BaPAs (P21/m) by rev-vdW-DF2 => calculated energy band gap 0.00 eV
As₂LaNi₂ (I4/mmm, #139) by DFT (r2SCAN) => V/N 17.3 Å³ per atom
BeCd₂S₅Zn₂ (Imm2, #44) by PBEsol+U => calculated energy band gap 1.82 eV
Rb2LaYO4 (P2/m) by CAM-B3LYP => Debye temperature from elastic constants 362.2 K
HfZr₂ (P6/mmm, #191), -1.5% biaxial strain in the (0001) plane, other dimensions held by rev-vdW-DF2 => lowest optical-branch frequency at the BZ center (negative for an imaginary mode) 84.06 1/cm
Ti3Sn (Pm-3m), -0.8% biaxial strain in the (001) plane by hybrid DFT (HSE06) => calculated energy band gap 0.00 eV
Br₂ClCs₄F₄I (Amm2, #38) by PET-MAD-S 1.6 (machine-learned potential) => incompressibility 19 GPa
HfSeH2 (Pmn21) by MVS => calculated energy band gap 0.58 eV